- TiTaSi$_2$ [Immm], Hf-for-Ti substitution, on 1 of 8 sublattice sites: DFT (LDA) density of states within about 0.4 eV of the Fermi level 0.495 states/eV per atom
- RuO$_2$ [P4$_2$/mnm]: DFT-PBE density of states within about 0.4 eV of the Fermi level 0.626 states/eV per atom
- YTiZr$_2$ [P3m1], Lu-for-Zr substitution (site 2 of 6), doped with 16.7% lutetium: DFT-PBEsol density of states within about 0.4 eV of the Fermi level 1.346 states/eV per atom
- Co$_4$Pt$_3$Pd [Pmmm]: DFT-PBEsol density of states within about 0.4 eV of the Fermi level 1.198 states/eV per atom, spin polarisation near the Fermi level -58.69 %, shear modulus (Hill average) 120.3 GPa, Young's modulus (Hill average) 309.7 GPa, largest spin moment on one atom 1.830 μB, Poisson's ratio (Hill average) 0.287
- ordered Ta$_{0.5}$Nb$_{0.5}$Al$_3$ [C2/m], Ge-for-Al substitution (next to 8 Al, 1 Nb and 3 Ta), on 1 of 18 sublattice sites: revPBE density of states within about 0.4 eV of the Fermi level 0.203 states/eV per atom
- Nb2V2CN3 [Imm2]: DFT-PBE (remark: doubtful) density of states within about 0.4 eV of the Fermi level 0.439 states/eV per atom
- D019 WCo3 [P63/mmc]: DFT-r2SCAN density of states within about 0.4 eV of the Fermi level 0.598 states/eV per atom, spin polarisation near the Fermi level -0.15 %, largest spin moment on one atom 0.624 μB
- SrCu$_2$Sb$_2$ [P4/nmm], neutral Sb vacancy defect (5-fold site), supercell of 30 atoms: DFT-PBEsol density of states within about 0.4 eV of the Fermi level 0.288 states/eV per atom
- NbWC [P3m1], Fe-for-W substitution, on 1 of 9 sublattice sites: DFT-PBEsol density of states within about 0.4 eV of the Fermi level 0.429 states/eV per atom, spin polarisation near the Fermi level -0.15 %, net spin moment of the cell 1.102 μB, largest spin moment on one atom 1.196 μB
- Zr4As5P3 [Pm], Sb substituting for As (site 3 of 5), 10% Sb: PW91 density of states within about 0.4 eV of the Fermi level 0.185 states/eV per atom
- LiIrGa$_2$ [I4/mmm], Pd-for-Ir substitution, +1.5% equibiaxial strain parallel to (001), Pd doping level 25%: DFT (LDA) density of states within about 0.4 eV of the Fermi level 0.358 states/eV per atom
- Mn$_3$CuC [R$\bar{3}$m]: AM05 density of states within about 0.4 eV of the Fermi level 0.995 states/eV per atom, spin polarisation near the Fermi level -0.77 %, largest spin moment on one atom 2.097 μB
- SnSTe [P3m1], Ga-for-Sn substitution (site 2 of 4), doped with 25% gallium: PBE+D2 density of states within about 0.4 eV of the Fermi level 0.369 states/eV per atom
- HfNbC$_2$ [P3m1], P-for-C substitution, on 1 of 18 sublattice sites: DFT-PBE density of states within about 0.4 eV of the Fermi level 0.358 states/eV per atom
- CoNiAl$_2$ [P4/mmm], Zn-for-Co substitution, on 1 of 8 sublattice sites: PW91 density of states within about 0.4 eV of the Fermi level 0.490 states/eV per atom, spin polarisation near the Fermi level -0.07 %, net spin moment of the cell 2.205 μB, largest spin moment on one atom 0.453 μB
- LuYIr6B4 [P6/mmm]: RPBE density of states within about 0.4 eV of the Fermi level 0.359 states/eV per atom